DFT results

Task: estimate the DFT-r2SCAN result for MgVO2 (space group C2/m).
Answer: bulk modulus 182 GPa